First-principles data

compound, system, theory, remark, result
an isolated pair of neutral Os and Pb atoms, "lowest electronic state found, head-on collision, by centre-of-mass energy", scalar-relativistic Hartree-Fock, not checked against measurements, distance of closest approach at 300 eV 1.046 Å; distance of closest approach at 1000 eV 0.793 Å; distance of closest approach at 3000 eV 0.597 Å
the second transition state in the aqueous cleavage of the Si-Br bond of SiH2(SiH3)-Br (a cluster model of silicon after a halogen's etch) by acid hydrolysis with H3O⁺, "3 further explicit waters, etchant at 1 mol/L, associative path; at this point: Si-Br breaks and H transfer", B3LYP-D4/C-PCM, -, internuclear distance of the scissile Si–Br bond to the leaving group 3.037 Å; magnitude of the imaginary wavenumber 471 cm-1
gaseous Hf(NMe2)2(OEt), name: bis(dimethylamido)(ethoxo)hafnium, ωB97M-V without VV10//ωB97X-D3(BJ), not checked against measurements, "α_iso (static, electronic) 23.3 Å³"
monoclinic HfO2, "N replacing O (NO), on the O site with 3 Hf neighbours at a mean 2.08 Å, net spin 1 μB at charge +2 and 0 μB at charge +1, in a metastable form at charge +2", r2SCAN, "one charge is never the lowest (negative U); such barriers missed their lab check, and real ones can be far lower", "classical e⁻ capture barrier (CCD curve crossing, q_initial = +2) 1.38 eV"
wurtzite GaN, "interstitial W atom (W_i), net spin 1 μB at charge +3 and 2 μB at charge +2, in a metastable form at charge +3", r2SCAN, such energies were too low in their lab check, "vertical optical emission energy, conduction band to defect, charge +3 before capture 0.88 eV; vertical excitation energy from the defect level to the CBM, initial charge state +2 2.09 eV; vertical transition energy for radiative hole capture, initial charge state +2 0.28 eV; vertical hole photoionization energy of the defect in charge state +3 1.49 eV"
amorphous In-Ga-Zn oxide (In:Ga:Zn = 2:1:1), "O atom (bonded to 2 In and 1 Ga at 1.87 to 2.19 Å), defect-free, quenched sample 2", HSE06 on r²SCAN geometries, such values missed their lab check; a learned potential made the glass, C_Q (e²qQ/h) of ¹⁷O 5.73 MHz
amorphous MoO3 with 4.1 OH per nm² (a model of molybdenum's native oxide), "reaction [C6H6N]* + Hf(NMe2)4 → NMe2* + [C6H6N]Hf(NMe2)3 (Hf(NMe2)4 = tetrakis(dimethylamido)hafnium) at a full inhibitor layer of aniline (bound by aniline + OH* → C6H6N* + H2O; 2.7 per nm²), 1.46 nm² cell, gas at 10 Pa", transition-state theory on r²SCAN+rVV10, "not checked against measurements; a structure isn't fully relaxed; an inhibitor lifts off the surface, over an unknown barrier; from a constrained structure, not a true saddle; its electronic state is in doubt; one patch of a glass that a learned potential made; with estimated vibrations", "log10(net TOF / s⁻¹) at 150 °C, without competing reactions -6.3; log10(net TOF / s⁻¹) at 250 °C, without competing reactions -1.5; log10(net TOF / s⁻¹) at 350 °C, without competing reactions 0.0"
amorphous SiO2 film surface with an areal OH density of 4.1/nm², "reaction Ru(tmm)(CO)3 → Ru(tmm)(CO)2* + CO (Ru(tmm)(CO)3 = tricarbonyl(trimethylenemethane)ruthenium) at a full inhibitor layer of pivalic acid (bound by tBuCOOH + OH* → C5H9O2* + H2O; 2.8 per nm²), 1.45 nm² cell", rev-vdW-DF2//r²SCAN+rVV10, not checked against measurements; one patch of a glass that a learned potential made; the slab has a lower form, "apparent activation energy relative to the separated reactants 2.19 eV; barrier height measured from the adsorbed state 2.75 eV; TS energy on the inhibited surface relative to that on the uninhibited surface, each at its best site 1.11 eV; reaction energy to the adsorbed products, relative to the separated reactants 1.97 eV; reaction energy from the separated reactants to the separated products 1.85 eV"